Simulation summary

formula & case & method & remark & result \\
\hline
InAlP2 (P-4m2) at a substitutional C doping level of 1.4×10²¹/cm³ (12.5% of Al positions) & ordered alloy, periodic array of neutral dopants, at the undoped r2SCAN lattice, site symmetry m, no spin-orbit coupling & HSE06 on r²SCAN geometries & not checked against measurements; another form is close in energy, and other methods may prefer it; the conduction band edge is ill-defined & shift on doping of the fourth-lowest level into which the conduction band edge splits (minority spin) 0.240 eV; spectral weight of the fourth-lowest level into which the conduction band edge splits (minority spin) 11 %; shift on doping of the fifth-lowest level into which the conduction band edge splits (minority spin) 0.468 eV; spectral weight of the fifth-lowest level into which the conduction band edge splits (minority spin) 13 % \\
2H-MoS2 (P63/mmc) with Sn on 4.17% of the Mo sites (7.7×10²⁰ cm⁻³) & bulk layered crystal, periodic array of neutral dopants, at the undoped r2SCAN+rVV10 lattice, site symmetry mm2, no spin-orbit coupling & r²SCAN on r²SCAN+rVV10 geometries & not checked against measurements; another form is close in energy, and other methods may prefer it; its carriers are neither clearly free nor bound & shift on doping of the fourth-lowest level into which the conduction band edge splits (majority spin) -0.036 eV; spectral weight of the fourth-lowest level into which the conduction band edge splits (majority spin) 17 %; shift on doping of the fifth-lowest level into which the conduction band edge splits (majority spin) 0.025 eV; spectral weight of the fifth-lowest level into which the conduction band edge splits (majority spin) 10 %; shift on doping of the sixth-lowest level into which the conduction band edge splits (majority spin) 0.137 eV; spectral weight of the sixth-lowest level into which the conduction band edge splits (majority spin) 21 % \\